{"compound": "iPrOH adsorbed on fluorinated monoclinic ZrO2(-111), with 18.0 F per nm²", "system": "coverage 0.75 per nm², intact", "method": "r²SCAN+rVV10", "remark": "the surface is metastable, as it has a lower form; a bond of the surface opens", "shortest bond from adsorbate O to surface Zr [Å]": 2.24, "shortest hydrogen bond (O-H···F, from the adsorbate's H to the acceptor) [Å]": 1.64, "largest change in C-O bond length on adsorption [Å]": 0.050, "largest change in O-H bond length on adsorption [Å]": 0.019, "largest change in C-H bond length on adsorption [Å]": -0.013}